Calculated properties

[PBEsol (partly with r2SCAN force constants) + T-matrix and Boltzmann transport] beta-SiC, Ti substituting for C, charge +2, Ti relaxed off the site, like an interstitial beside a vacancy, no free-carrier scattering (remark: the same calculation in r2SCAN missed its lab check on dopants that give free carriers; the defect's scattering is probably a little low; may not be converged in the phonon mesh; rough, as it's largely extrapolated to long waves; from a small supercell, whose images affect the defect strongly): kL (300 K, defect conc. 1e21 cm⁻³) = 66.1 W/m·K